[MACE-MPA-0 (machine-learned potential)] V3MoC4 [P4/mmm], on the lattice of V3CrC4: shear modulus (Hill average) = 224.0 GPa, Young's modulus (Hill average) = 575.4 GPa, elastic constant C11 = 746.1 GPa, elastic constant C12 = 382.4 GPa, elastic constant C13 = 214.6 GPa, elastic constant C33 = 892.7 GPa
[PET-OMAD-S+D3(BJ) (machine-learned potential)] Ti2N2BrI [Pmm2]: lowest optical phonon at the zone centre (negative if imaginary) = 66.89 cm⁻¹